1. trigonal MoW$_{2}$Se$_{4}$Te$_{2}$ (space group P3m1), (0001) in-plane biaxial strain of +1.5%, no out-of-plane cell relaxation: HSE06+D3 calculated band-gap energy 1.15 eV
2. hexagonal In$_{5}$PdY$_{3}$ (space group P$\bar{6}$2m): r²SCAN+SOC DOS within ~0.2 eV of E$_{F}$ 0.288 states/eV per atom
3. orthorhombic CoFeCr$_{6}$B$_{4}$ (space group Amm2), (001) in-plane biaxial strain of +0.8%: PET-OMat-S (machine-learned potential) V/N 9.3 A^3/atom
4. monoclinic VNbO$_{5}$ (space group Cc), uniaxial ε_[010] = +3%, ε$_{⊥}$ = 0: LAK (remark: doubtful) CBM effective mass 1.95 m0
5. tetragonal Al$_{2}$WTi$_{3}$ (space group P4/mmm): DFT (PBEsol) heat of formation -0.31 eV per atom
6. monoclinic Pb$_{3}$SSe$_{2}$ (space group C2/m), C2/m site ordering: HSE12s calculated band-gap energy 0.75 eV
7. rhombohedral Al$_{2}$Ga$_{5}$P$_{3}$Sb$_{4}$ (space group R3m), (0001) in-plane biaxial strain of +1%: MACE-MPA-0 (machine-learned potential) E(ε) − E(0) 1.929 meV atom⁻¹, average in-plane stress (tensile positive) 1.191 GPa
8. tetragonal Zn$_{5}$CoFe$_{4}$ (space group P4/mmm): DFT (PBEsol) net magnetization 1.00 μB per atom